Relaxed structures from a DFT study of O on As's site next to Sn on Ga's site in GaAs (F-43m)

They can include metastable forms and reference structures, such as a clean host or a free molecule. Learned potentials proposed many of the starting structures, and made any amorphous part.

A periodic cell (As127Ga127OSn), relaxed in DD-r2SCAN (8.6% exact exchange):
256
Lattice="-11.3152 11.3152 11.3152 11.3152 -11.3152 11.3152 11.3152 11.3152 -11.3152" pbc="T T T"
As 12.703 9.831 -9.831
As 9.83 12.705 -9.831
Ga 11.282 8.442 -8.442
Ga 8.441 11.283 -8.442
As 7.075 7.076 -7.075
As 12.732 7.05 -7.049
As 9.889 9.89 -7.047
As 7.048 12.733 -7.049
Ga 5.665 5.666 -5.666
Ga 11.318 5.641 -5.641
Ga 8.479 8.481 -5.64
Ga 5.64 11.32 -5.641
As 7.102 4.262 -4.262
As 4.261 7.103 -4.262
As 12.734 4.232 -4.231
As 9.908 7.072 -4.237
As 7.07 9.909 -4.237
As 4.231 12.735 -4.231
Ga 5.693 2.859 -2.858
Ga 2.857 5.694 -2.858
Ga 11.317 2.821 -2.821
Ga 16.979 2.82 -2.819
Ga 8.499 5.664 -2.822
Ga 14.148 5.656 -2.827
Ga 5.663 8.5 -2.823
Ga 11.32 8.489 -2.827
Ga 2.82 11.318 -2.821
Ga 8.488 11.322 -2.827
Ga 5.655 14.149 -2.827
Ga 2.818 16.981 -2.819
O 1.93 1.931 -1.931
As 4.272 4.273 -1.465
As 7.066 1.42 -1.419
As 12.733 1.41 -1.41
As 18.399 1.409 -1.409
As 9.904 4.242 -1.409
As 15.563 4.243 -1.412
As 1.419 7.067 -1.419
As 7.074 7.075 -1.415
As 12.733 7.072 -1.413
As 4.24 9.905 -1.409
As 9.9 9.901 -1.415
As 1.409 12.735 -1.41
As 7.071 12.734 -1.413
As 4.242 15.564 -1.412
As 1.408 18.4 -1.409
Ga 2.749 2.75 -0.321
Sn 0.196 0.198 -0.197
Ga 5.645 0.003 -0.002
Ga 11.314 -0.001 0.001
Ga 16.971 0.002 -0.001
Ga 8.484 2.825 -0.003
Ga 14.143 2.838 0.006
Ga 0.001 5.647 -0.002
Ga 5.66 5.661 -0.001
Ga 11.317 5.66 0.005
Ga 2.824 8.485 -0.003
Ga 8.488 8.489 0.004
Ga -0.002 11.315 0.001
Ga 5.659 11.318 0.005
Ga 11.313 11.314 0.001
Ga 2.836 14.145 0.006
Ga 0 16.972 -0.001
As 4.136 1.413 1.298
As 1.412 4.137 1.298
As 7.065 -1.409 1.41
As 12.729 -1.414 1.414
As 18.362 -1.425 1.426
As 9.899 1.415 1.415
As 15.558 1.42 1.415
As 7.061 4.236 1.406
As 12.733 4.259 1.429
As -1.411 7.066 1.41
As 4.234 7.062 1.406
As 9.899 7.072 1.419
As 1.413 9.901 1.415
As 7.071 9.901 1.419
As -1.415 12.73 1.414
As 4.257 12.734 1.429
As 1.419 15.56 1.415
As -1.426 18.363 1.426
Ga 5.658 -2.828 2.829
Ga 11.31 -2.826 2.827
Ga 16.955 -2.835 2.835
Ga 2.814 -0.016 2.811
Ga 8.478 0.001 2.826
Ga 14.141 0.006 2.827
Ga -0.017 2.815 2.811
Ga 5.586 2.818 2.758
Ga 11.314 2.833 2.827
Ga 16.973 2.835 2.83
Ga 2.817 5.587 2.758
Ga -2.829 5.659 2.829
Ga 8.478 5.652 2.826
Ga 0 8.479 2.826
Ga 5.651 8.479 2.826
Ga 11.315 8.489 2.836
Ga -2.827 11.312 2.827
Ga 2.831 11.315 2.827
Ga 8.488 11.317 2.836
Ga 0.005 14.142 2.827
Ga -2.836 16.956 2.835
Ga 2.834 16.975 2.83
Ga 14.142 5.685 2.854
Ga 5.684 14.143 2.854
As 7.075 -4.245 4.245
As 12.729 -4.24 4.24
As 4.244 -1.409 4.237
As 9.895 -1.415 4.244
As 15.551 -1.406 4.244
As 1.408 1.409 4.231
As 7.03 1.419 4.201
As 12.727 1.419 4.244
As -1.41 4.245 4.237
As 4.228 4.229 4.224
As 9.898 4.246 4.24
As 15.557 4.253 4.249
As 1.418 7.031 4.201
As -4.246 7.076 4.245
As 7.069 7.07 4.24
As -1.416 9.896 4.244
As 4.244 9.899 4.24
As 9.905 9.906 4.249
As -4.241 12.73 4.24
As 1.417 12.728 4.244
As -1.407 15.552 4.244
As 4.252 15.558 4.249
As 12.733 7.115 4.284
As 7.113 12.734 4.284
Ga 8.461 2.828 5.63
Ga 5.649 5.65 5.641
Ga 2.827 8.462 5.63
Ga 5.673 -5.665 5.665
Ga 11.316 -5.654 5.654
Ga 2.834 -2.829 5.656
Ga 8.489 -2.836 5.664
Ga 14.137 -2.815 5.652
Ga 0 0.002 5.659
Ga 5.657 -0.002 5.652
Ga 11.31 0.003 5.655
Ga -2.831 2.835 5.656
Ga 2.818 2.82 5.65
Ga 14.141 2.834 5.659
Ga -5.666 5.674 5.665
Ga -0.003 5.658 5.652
Ga 11.312 5.664 5.658
Ga -2.837 8.49 5.664
Ga 8.486 8.487 5.656
Ga -5.655 11.317 5.654
Ga 0.002 11.311 5.655
Ga 5.662 11.313 5.658
Ga -2.817 14.138 5.652
Ga 2.833 14.142 5.659
As 12.779 -7.042 7.043
As -7.043 12.78 7.042
As 7.09 -7.086 7.087
As 9.908 -4.253 7.08
As 4.252 -4.248 7.073
As 1.419 -1.414 7.071
As 7.074 -1.416 7.07
As 12.723 -1.41 7.074
As -1.416 1.42 7.071
As 4.242 1.412 7.067
As 9.885 1.419 7.057
As 1.411 4.243 7.067
As 7.066 4.243 7.062
As 12.726 4.249 7.073
As -4.249 4.253 7.073
As -7.088 7.091 7.087
As -1.417 7.076 7.07
As 4.242 7.067 7.062
As 9.905 7.079 7.07
As -4.255 9.909 7.08
As 1.418 9.886 7.057
As 7.078 9.906 7.07
As -1.411 12.724 7.074
As 4.248 12.728 7.073
Ga 8.556 -5.728 8.498
Ga 5.684 -2.853 8.488
Ga 11.318 -2.83 8.49
Ga 2.836 -0.006 8.486
Ga 8.487 0 8.483
Ga -0.007 2.838 8.486
Ga 5.655 2.827 8.481
Ga 11.308 2.83 8.478
Ga -2.855 5.685 8.488
Ga 2.826 5.656 8.481
Ga 8.485 5.659 8.481
Ga -0.002 8.488 8.483
Ga 5.658 8.486 8.481
Ga 11.298 8.505 8.5
Ga -5.73 8.558 8.498
Ga -2.831 11.319 8.49
Ga 2.828 11.309 8.478
Ga 8.503 11.299 8.5
Ga 11.635 -8.565 8.566
Ga -8.566 11.636 8.565
As 10.017 -7.178 9.902
As 7.113 -4.284 9.896
As 4.257 -1.429 9.897
As 9.9 -1.415 9.901
As 1.409 1.41 9.896
As 7.071 1.413 9.897
As 4.231 4.232 9.896
As 9.899 4.244 9.896
As -1.43 4.259 9.897
As 7.048 7.05 9.898
As -4.285 7.115 9.896
As 1.412 7.072 9.897
As 9.83 9.831 9.926
As -1.416 9.901 9.901
As 4.243 9.901 9.896
As -7.179 10.018 9.902
Ga 8.503 -8.5 11.331
Ga 5.662 -5.657 11.317
Ga 2.831 -2.827 11.316
Ga 8.488 -2.836 11.314
Ga 5.659 -0.004 11.313
Ga -2.828 2.833 11.316
Ga 2.82 2.821 11.313
Ga 8.488 2.827 11.309
Ga 5.64 5.641 11.311
Ga -5.658 5.664 11.317
Ga -0.006 5.66 11.313
Ga 8.441 8.442 11.348
Ga -8.501 8.505 11.332
Ga -2.837 8.489 11.314
Ga 2.826 8.489 11.309
As 7.078 -7.07 12.725
As 4.244 -4.239 12.732
As 1.413 -1.414 12.73
As 7.07 -1.419 12.73
As -1.416 1.415 12.73
As 4.24 1.409 12.725
As -4.241 4.246 12.732
As 1.408 4.242 12.725
As 7.07 4.237 12.722
As -7.071 7.079 12.725
As -1.42 7.072 12.73
As 4.236 7.072 12.722
Ga 2.824 0.004 14.146
Ga 0.003 2.825 14.146
Ga 5.663 2.823 14.131
Ga 2.822 5.664 14.131
Ga 5.651 -2.825 14.152
Ga -2.827 5.652 14.152
As 4.261 4.262 15.528
As 4.234 -1.406 15.569
As 1.419 1.42 15.564
As -1.407 4.236 15.569
Ga 2.857 2.859 16.937
Ga 2.817 -2.758 17.044
Ga 0.001 0.003 16.984
Ga -2.759 2.818 17.044
As 1.412 -1.297 18.494
As -1.299 1.413 18.494

A periodic cell (As127Ga127OSn, charge +2), relaxed in r2SCAN:
256
Lattice="-11.3358 11.3358 11.3358 11.3358 -11.3358 11.3358 11.3358 11.3358 -11.3358" pbc="T T T"
Ga 11.305 8.476 -8.476
Ga 8.513 11.306 -8.511
As 7.084 7.082 -7.082
As 12.76 7.082 -7.082
As 9.924 9.922 -7.075
As 7.107 12.758 -7.104
Ga 5.669 5.661 -5.661
Ga 11.329 5.664 -5.664
Ga 16.988 5.678 -5.678
Ga 8.495 8.495 -5.66
Ga 14.166 8.501 -5.653
Ga 5.68 11.33 -5.676
As 12.752 4.252 -4.251
As 18.402 4.258 -4.258
As 4.261 12.75 -4.259
As 7.092 4.25 -4.25
As 4.251 7.077 -4.246
As 9.918 7.084 -4.248
As 15.583 7.084 -4.245
As 7.085 9.915 -4.248
Ga 5.681 2.838 -2.837
Ga 11.335 2.834 -2.834
Ga 16.977 2.844 -2.844
Ga 2.836 5.682 -2.811
Ga 8.502 5.665 -2.827
Ga 14.162 5.67 -2.832
Ga 5.667 8.496 -2.828
Ga 11.332 8.5 -2.828
Ga 2.841 11.337 -2.834
Ga 8.501 11.33 -2.829
Ga 5.672 14.165 -2.837
Ga 2.839 16.992 -2.838
As 7.087 1.414 -1.414
As 12.754 1.418 -1.418
As 18.392 1.421 -1.421
As 4.181 4.164 -1.43
As 9.922 4.251 -1.415
As 15.578 4.255 -1.412
As 1.416 7.099 -1.418
As 7.054 7.05 -1.412
As 12.75 7.086 -1.414
As 4.254 9.92 -1.417
As 9.907 9.905 -1.412
As 7.086 12.75 -1.418
As 4.254 15.58 -1.42
As 1.422 18.411 -1.416
O 1.758 1.168 -1.168
Sn 0.237 0.097 -0.097
Ga 2.769 2.598 -0.114
Ga 5.711 -0.022 0.022
Ga 11.337 0.002 -0.002
Ga 16.98 -0.002 0.002
Ga 8.508 2.831 -0.002
Ga 14.162 2.839 0.007
Ga 19.786 2.854 -0.027
Ga 5.623 5.618 0.003
Ga 0.026 5.684 0.007
Ga 11.337 5.668 0.005
Ga 16.991 5.675 0.001
Ga 2.837 8.512 0.004
Ga 8.485 8.48 0.002
Ga -0.003 11.339 0.009
Ga 5.672 11.335 0.001
Ga 11.333 11.327 -0.003
Ga 2.834 14.165 -0.004
Ga 0.004 16.988 -0.004
Ga 2.895 19.774 -0.01
As 1.425 4.153 1.322
As 7.113 -1.431 1.431
As 12.755 -1.415 1.415
As 18.416 -1.411 1.411
As 4.257 1.38 1.407
As 9.924 1.419 1.416
As 15.58 1.419 1.422
As -1.407 1.505 1.417
As 7.083 4.244 1.411
As 12.756 4.265 1.432
As -1.411 7.08 1.417
As 4.244 7.074 1.407
As 9.918 7.083 1.42
As 1.416 9.92 1.419
As 7.083 9.912 1.418
As 12.751 9.917 1.416
As -1.429 12.748 1.431
As 4.249 12.749 1.414
As 9.919 12.748 1.412
As 1.416 15.579 1.417
As 7.091 15.578 1.413
As -1.411 18.411 1.414
As 4.279 18.388 1.434
As 1.539 -1.493 1.493
Ga 5.682 -2.837 2.837
Ga 11.332 -2.826 2.826
Ga 17 -2.842 2.842
Ga 8.514 0.007 2.839
Ga 14.166 -0.003 2.839
Ga 5.664 2.842 2.825
Ga 11.339 2.835 2.833
Ga 16.998 2.834 2.835
Ga 2.841 5.617 2.783
Ga -2.83 5.674 2.838
Ga 8.501 5.667 2.831
Ga 0.004 8.5 2.836
Ga 5.667 8.494 2.831
Ga 11.34 8.5 2.836
Ga 2.832 11.337 2.834
Ga 8.506 11.332 2.829
Ga -0.004 14.164 2.836
Ga 5.66 14.173 2.823
Ga -2.841 16.996 2.841
Ga 2.83 16.989 2.835
Ga 2.895 0.01 2.898
Ga 0.031 2.879 2.87
Ga 14.17 5.688 2.855
Ga -2.851 11.334 2.856
As 12.761 -4.239 4.239
As 7.079 1.418 4.242
As 4.248 4.244 4.245
As 9.918 4.25 4.246
As 1.422 7.048 4.216
As 7.085 7.082 4.248
As 4.248 9.91 4.243
As 7.073 12.744 4.237
As 7.089 -4.253 4.253
As 4.279 -1.434 4.284
As 9.925 -1.412 4.252
As 15.589 -1.418 4.252
As 1.422 1.416 4.261
As 12.754 1.419 4.252
As -1.418 4.263 4.264
As 15.588 4.254 4.255
As -4.251 7.088 4.254
As 12.758 7.12 4.288
As -1.417 9.916 4.253
As 9.924 9.919 4.256
As -4.282 12.748 4.286
As 1.414 12.75 4.25
As -1.418 15.584 4.252
As 4.247 15.581 4.252
Ga 11.308 -5.629 5.629
Ga 2.835 8.481 5.648
Ga 8.461 14.202 5.624
Ga 8.495 -2.818 5.66
Ga 14.171 -2.833 5.675
Ga 0.004 0.005 5.684
Ga 5.682 0.01 5.684
Ga 11.339 0.004 5.67
Ga -2.83 2.833 5.675
Ga 2.839 2.839 5.68
Ga 8.5 2.837 5.663
Ga 14.174 2.83 5.668
Ga -5.667 5.671 5.668
Ga 0.008 5.677 5.675
Ga 5.669 5.668 5.665
Ga 11.343 5.661 5.659
Ga -2.835 8.505 5.669
Ga 8.506 8.498 5.662
Ga -5.713 11.333 5.718
Ga 0.001 11.331 5.668
Ga 5.655 11.335 5.661
Ga -2.834 14.163 5.671
Ga 2.826 14.168 5.666
As 12.778 -7.046 7.046
As 9.887 12.734 7.041
As 9.915 -4.232 7.079
As 1.416 -1.416 7.093
As 7.091 -1.412 7.093
As 12.757 -1.412 7.086
As -1.418 1.417 7.092
As 4.254 1.42 7.092
As 9.916 1.418 7.081
As 12.754 4.246 7.083
As -4.252 4.253 7.084
As 1.418 4.253 7.089
As 7.084 4.252 7.083
As -7.088 7.091 7.092
As -1.417 7.09 7.086
As 4.252 7.081 7.082
As 9.918 7.072 7.073
As -4.253 9.925 7.092
As 1.42 9.904 7.071
As 7.078 9.912 7.074
As 4.242 12.748 7.081
As -1.414 12.751 7.085
As -7.155 12.766 7.172
Ga 11.07 -8.227 8.228
Ga 8.461 -5.624 8.469
Ga 5.66 -2.823 8.499
Ga 11.334 -2.818 8.501
Ga 2.834 0.005 8.507
Ga 8.505 0.006 8.507
Ga 0 2.838 8.506
Ga 5.672 2.838 8.507
Ga 11.336 2.83 8.498
Ga -2.836 5.673 8.499
Ga 2.838 5.668 8.506
Ga 8.506 5.661 8.503
Ga -5.672 8.511 8.494
Ga 0.004 8.503 8.501
Ga 5.662 8.501 8.502
Ga 11.367 8.466 8.457
Ga -2.828 11.338 8.505
Ga 2.826 11.329 8.497
Ga 8.451 11.363 8.482
Ga -8.567 11.45 8.738
As 9.929 9.919 9.831
As 9.887 -7.041 9.938
As 7.073 -4.237 9.928
As 4.249 -1.413 9.922
As 9.919 -1.412 9.924
As 1.415 1.418 9.922
As 7.086 1.418 9.922
As 12.751 1.414 9.918
As 9.918 4.244 9.919
As -1.42 4.255 9.918
As 4.261 4.26 9.922
As -4.257 7.094 9.918
As 1.418 7.084 9.917
As 7.107 7.104 9.914
As -1.411 9.92 9.917
As 4.244 9.914 9.917
As -7.079 9.929 9.956
Ga 2.832 -2.834 11.335
Ga 8.506 -2.829 11.34
Ga 5.672 -0.001 11.336
Ga -2.83 2.829 11.33
Ga 2.841 2.835 11.334
Ga 8.501 2.829 11.342
Ga -5.654 5.652 11.326
Ga 0.003 5.666 11.332
Ga 5.68 5.676 11.342
Ga -2.822 8.497 11.329
Ga 2.83 8.497 11.339
Ga 8.513 8.511 11.366
As 1.421 4.25 12.748
As -1.411 7.084 12.748
As 7.078 -7.073 12.76
As 4.248 -4.243 12.761
As 7.083 -1.418 12.76
As 4.254 1.417 12.752
As 7.085 4.248 12.757
As 4.254 7.084 12.754
Ga 5.667 -2.831 14.178
Ga 2.837 -0.003 14.16
Ga -0.002 2.835 14.154
Ga 5.667 2.828 14.176
Ga -2.84 5.676 14.154
Ga 2.835 5.661 14.169
As 4.244 -1.407 15.598
As 1.416 1.418 15.573
As 4.251 4.246 15.594
As -1.421 4.257 15.568
Ga 0.026 -0.006 16.988
Ga 2.836 2.811 16.99
Ga 2.841 -2.783 17.055
As 1.425 -1.322 18.519

A periodic cell (As127Ga127OSn), relaxed in r2SCAN:
256
Lattice="-11.3358 11.3358 11.3358 11.3358 -11.3358 11.3358 11.3358 11.3358 -11.3358" pbc="T T T"
As 12.728 9.85 -9.849
As 9.849 12.729 -9.85
Ga 11.303 8.458 -8.458
Ga 8.457 11.304 -8.458
As 7.088 7.089 -7.088
As 12.755 7.063 -7.062
As 9.907 9.908 -7.061
As 7.062 12.756 -7.062
Ga 5.675 5.677 -5.676
Ga 11.339 5.652 -5.651
Ga 8.495 8.496 -5.651
Ga 5.65 11.34 -5.651
As 7.114 4.27 -4.269
As 4.269 7.115 -4.269
As 12.757 4.24 -4.239
As 9.926 7.085 -4.245
As 7.083 9.927 -4.245
As 4.238 12.758 -4.239
Ga 5.703 2.864 -2.863
Ga 2.862 5.704 -2.863
Ga 11.337 2.827 -2.826
Ga 17.01 2.825 -2.824
Ga 8.514 5.674 -2.828
Ga 14.174 5.667 -2.832
Ga 5.673 8.515 -2.828
Ga 11.341 8.504 -2.832
Ga 2.825 11.338 -2.826
Ga 8.503 11.342 -2.832
Ga 5.665 14.175 -2.832
Ga 2.824 17.012 -2.824
O 1.932 1.933 -1.933
As 4.28 4.281 -1.467
As 7.079 1.422 -1.422
As 12.756 1.413 -1.412
As 18.432 1.412 -1.412
As 9.922 4.249 -1.411
As 15.591 4.251 -1.415
As 1.421 7.08 -1.422
As 7.087 7.088 -1.417
As 12.756 7.085 -1.415
As 4.248 9.923 -1.411
As 9.918 9.919 -1.417
As 1.411 12.758 -1.412
As 7.084 12.757 -1.415
As 4.249 15.592 -1.415
As 1.411 18.434 -1.412
Ga 2.755 2.756 -0.319
Sn 0.202 0.203 -0.202
Ga 5.656 0.002 -0.002
Ga 11.334 -0.001 0.001
Ga 17.002 0.002 -0.001
Ga 8.499 2.83 -0.003
Ga 14.169 2.843 0.006
Ga 0.001 5.657 -0.002
Ga 5.671 5.672 -0.001
Ga 11.338 5.67 0.005
Ga 2.829 8.501 -0.004
Ga 8.503 8.504 0.004
Ga -0.002 11.336 0.001
Ga 5.669 11.339 0.005
Ga 11.334 11.335 0.001
Ga 2.842 14.171 0.006
Ga 0.001 17.003 -0.001
As 4.145 1.416 1.302
As 1.414 4.146 1.301
As 7.078 -1.412 1.413
As 12.752 -1.416 1.417
As 18.396 -1.427 1.428
As 9.917 1.417 1.417
As 15.587 1.422 1.418
As 7.074 4.243 1.409
As 12.756 4.266 1.432
As -1.413 7.079 1.413
As 4.242 7.075 1.409
As 9.917 7.085 1.422
As 1.416 9.919 1.417
As 7.083 9.919 1.422
As -1.418 12.754 1.417
As 4.265 12.757 1.432
As 1.421 15.588 1.417
As -1.429 18.397 1.428
Ga 5.669 -2.833 2.834
Ga 11.331 -2.831 2.832
Ga 16.986 -2.84 2.84
Ga 2.82 -0.016 2.817
Ga 8.494 0.001 2.832
Ga 14.167 0.006 2.832
Ga -0.017 2.821 2.817
Ga 5.596 2.823 2.764
Ga 11.334 2.838 2.833
Ga 17.004 2.84 2.835
Ga 2.822 5.598 2.764
Ga -2.835 5.67 2.834
Ga 8.494 5.662 2.831
Ga 0 8.495 2.831
Ga 5.661 8.495 2.831
Ga 11.336 8.505 2.841
Ga -2.833 11.332 2.832
Ga 2.836 11.335 2.833
Ga 8.503 11.337 2.841
Ga 0.005 14.168 2.832
Ga -2.841 16.987 2.84
Ga 2.839 17.005 2.835
Ga 14.168 5.695 2.859
Ga 5.694 14.169 2.859
As 12.752 -4.248 4.248
As 4.252 -1.412 4.245
As 1.411 1.412 4.238
As 7.043 1.421 4.209
As 4.236 4.237 4.233
As -1.413 4.253 4.245
As 9.916 4.253 4.248
As 1.42 7.044 4.209
As 7.082 7.083 4.247
As 4.252 9.917 4.247
As -4.249 12.753 4.248
As 7.088 -4.253 4.253
As 9.913 -1.417 4.252
As 15.58 -1.409 4.252
As 12.75 1.421 4.251
As 15.585 4.261 4.256
As -4.254 7.089 4.253
As 12.756 7.127 4.292
As -1.419 9.914 4.252
As 9.922 9.924 4.257
As 1.42 12.751 4.251
As 7.126 12.757 4.292
As -1.41 15.581 4.252
As 4.26 15.587 4.256
Ga 8.476 2.833 5.641
Ga 2.832 8.478 5.641
Ga 5.683 -5.675 5.675
Ga 11.336 -5.664 5.665
Ga 2.839 -2.835 5.667
Ga 8.504 -2.841 5.674
Ga 14.163 -2.821 5.662
Ga 0.001 0.002 5.669
Ga 5.667 -0.002 5.663
Ga 11.33 0.003 5.666
Ga -2.836 2.84 5.667
Ga 2.824 2.825 5.66
Ga 14.167 2.839 5.67
Ga -5.676 5.684 5.675
Ga -0.003 5.669 5.663
Ga 5.66 5.661 5.652
Ga 11.333 5.674 5.668
Ga -2.842 8.505 5.674
Ga 8.501 8.502 5.666
Ga -5.665 11.337 5.664
Ga 0.002 11.332 5.666
Ga 5.672 11.334 5.668
Ga -2.822 14.164 5.662
Ga 2.838 14.168 5.67
As 7.102 -7.099 7.099
As 12.802 -7.055 7.055
As 4.26 -4.256 7.086
As 9.926 -4.261 7.093
As 1.421 -1.417 7.084
As 7.088 -1.419 7.083
As 12.746 -1.412 7.087
As -1.418 1.422 7.084
As 4.249 1.415 7.08
As 9.903 1.422 7.07
As -4.257 4.261 7.086
As 1.414 4.251 7.08
As 7.079 4.251 7.075
As 12.75 4.257 7.086
As -7.1 7.104 7.099
As -1.42 7.089 7.083
As 4.249 7.08 7.075
As 9.923 7.091 7.083
As -4.262 9.927 7.093
As 1.42 9.904 7.07
As 7.09 9.924 7.083
As -1.414 12.748 7.087
As -7.056 12.803 7.055
As 4.255 12.751 7.086
Ga 8.571 -5.738 8.513
Ga 5.694 -2.858 8.503
Ga 11.338 -2.835 8.506
Ga 2.842 -0.006 8.502
Ga 8.502 0 8.499
Ga -0.007 2.843 8.502
Ga 5.665 2.832 8.497
Ga 11.329 2.835 8.493
Ga -2.86 5.695 8.503
Ga 2.831 5.667 8.497
Ga 8.5 5.67 8.496
Ga -0.002 8.504 8.499
Ga 5.668 8.501 8.496
Ga 11.318 8.52 8.515
Ga -5.739 8.572 8.513
Ga -2.836 11.34 8.506
Ga 2.833 11.33 8.493
Ga 8.518 11.32 8.515
Ga 11.654 -8.58 8.58
Ga -8.581 11.655 8.58
As 10.034 -7.19 9.921
As 7.126 -4.291 9.915
As 4.265 -1.431 9.915
As 9.918 -1.417 9.919
As 1.411 1.413 9.914
As 7.084 1.416 9.915
As 4.238 4.24 9.914
As -1.433 4.266 9.915
As 9.918 4.252 9.914
As -4.293 7.127 9.915
As 1.414 7.085 9.915
As 7.061 7.063 9.916
As -1.418 9.919 9.919
As 4.251 9.919 9.914
As 9.849 9.85 9.943
As -7.191 10.035 9.921
Ga 5.672 -5.667 11.338
Ga 2.836 -2.832 11.337
Ga 8.503 -2.841 11.335
Ga 5.669 -0.004 11.333
Ga -2.833 2.838 11.337
Ga 2.825 2.827 11.334
Ga 8.503 2.832 11.33
Ga -5.668 5.674 11.338
Ga -0.006 5.67 11.333
Ga 5.65 5.652 11.332
Ga -2.842 8.505 11.335
Ga 2.831 8.504 11.33
Ga 8.518 -8.515 11.352
Ga -8.516 8.52 11.352
Ga 8.457 8.459 11.368
As 7.09 -7.082 12.748
As 4.248 1.412 12.749
As 1.411 4.249 12.749
As 7.083 4.245 12.745
As -7.084 7.091 12.748
As 4.244 7.085 12.745
As 4.252 -4.247 12.755
As 1.416 -1.417 12.753
As 7.083 -1.421 12.754
As -1.418 1.417 12.753
As -4.248 4.253 12.755
As -1.423 7.085 12.754
Ga 5.661 -2.831 14.177
Ga 2.829 0.004 14.171
Ga 0.003 2.83 14.171
Ga 5.673 2.828 14.157
Ga -2.832 5.662 14.177
Ga 2.827 5.674 14.157
As 4.242 -1.409 15.597
As 1.421 1.422 15.592
As -1.41 4.243 15.597
As 4.269 4.27 15.557
Ga 0.001 0.002 17.015
Ga 2.862 2.864 16.968
Ga 2.822 -2.764 17.074
Ga -2.765 2.823 17.075
As 1.414 -1.301 18.526
As -1.302 1.416 18.526
